optB88-vdW//rev-vdW-DF2 run on reaction Al(C2H5)2(Cp)* → Al(C2H5)(Cp)* + C2H5* on Al-terminated NiAl(100) (remark: the same calculation in rev-vdW-DF2 missed its lab check; an adsorbate's ring lies on the surface, and has nearly left its metal) finished: activation barrier from the adsorbed reactant = 0.42 eV